Calculated properties

formula; system; method; remark; shortest axis of the pseudocubic unit cell [angstrom]; pseudocubic lattice parameter bpc, with apc ≤ bpc ≤ cpc [angstrom]; longest pseudocubic lattice parameter [angstrom]
Pca2₁ HfO2 with 12.5% Ce on the cation sites; clamped to the polar phase's (111) plane at -2% biaxial strain, in its own lowest orientation, one quasi-random Hf28Ce4O64 cell; DFT-LDA; not checked against measurements; 5.011; 5.034; 5.168